germanium phosphide (GeP), two-dimensional crystal | GGA-PBEsol | lattice parameter a: 3.616 Å | b-axis length: 21.17 Å | thickness t measured between outermost atomic centres: 4.958 Å
cubic Laves phase ZrV2, Ta incorporated on the vanadium sublattice, 6.25% Ta | GGA-PBE | lattice parameter a: 7.390 Å | average distance from the dopant site to its 6 nearest neighbors: 2.698 Å | relative change in volume per atom: 1.524 %
ordered Ga0.8Al0.2As [Cm, No. 8] | GGA-PBE | lattice parameter a: 13.51 Å | b-axis length: 4.077 Å | c: 9.978 Å | theoretical density: 4.726 g/cm^3 | avg. NN distance rNN: 2.491 Å | angle between the a and c axes of the conventional cell: 119.5 degrees
tantalum disilicide (TaSi2) [P3112, No. 151], Zr incorporated on the Ta sublattice, 1 in 9 | r²SCAN | lattice parameter a: 4.805 Å | c: 6.591 Å | average distance from the dopant site to its 10 nearest neighbors: 2.741 Å | relative change in volume per atom: 1.431 %